Simulation summary

PET-MAD-S 1.6+D3(BJ) (machine-learned potential) predicts that orthorhombic Cd2HgSeTe2 (#44) (remark: without LO-TO splitting) has a maximum zone-center phonon frequency (no LO-TO splitting) of 168 1/cm.
r²SCAN gives tetragonal ThRhSi3(100) surface (#107) (8.5 Å thick film) an average distance from each atom to its closest neighbor of 2.505 angstrom, a slab thickness between the outermost nuclei of 6.487 angstrom and a closest atom–atom distance of 2.264 angstrom.
r²SCAN gives a V(C)^× center (site 6 of 8) in trigonal TiMo2SiC4 (#156) (calculated in a cell of 48 atoms) a DOS within ~0.4 eV of EF of 0.451 states/eV per atom.
GGA-PBEsol gives orthorhombic ordered Ga0.2Al0.8As(100) surface (#44) (8.0 Å thick film) a γ_surf of 0.79 J/m2.
DFT-LDA predicts that monoclinic Ta3WGe4Si4 (#8) (remark: doubtful: it includes the strain energy of another functional's geometry) has an enthalpy of mixing ΔH_mix from the Cm end members WGeSi and TaGeSi of -14.12 meV/atom.
GGA-PBEsol predicts that tetragonal GdNiSi(100) surface (#129) (8.0 Å thick film) has an electron work function of 3.27 eV.
r²SCAN gives orthorhombic TiV3O8 (#65) a DOS within ~0.4 eV of EF of 0.444 states/eV per atom, a spin polarization P close to the Fermi level of 99.83 % and a maximum site-projected spin moment of 0.883 Bohr magnetons.
GGA-PBE gives rhombohedral CoPd(10-10) surface (#166) (6.1 Å thick film) (remark: doubtful: it includes the strain energy of another functional's geometry) a γ_surf of 1.58 J/m2.
GGA-PBEsol predicts that cubic ordered Zn0.5Cd0.5In2O4 (#216) (remark: doubtful) has a static dielectric constant κ of 11.4.
GGA-PBEsol gives a film with its surfaces parallel to the (100) planes of TaGa2Al (roughly 8 Å in thickness, outermost Al sites occupied by Sn) an electron work function of 4.36 eV.
GGA-PBE gives monoclinic Ca3ZnCu2O6 (#10) a DOS within ~0.4 eV of EF of 0.146 states/eV per atom.
r²SCAN predicts that a V(Ba)^× center (site 1 of 2) in tetragonal Ba3HfPb2O9 (#123) (30-atom supercell, elemental reference states) has a formation energy E_f of 9.90 eV.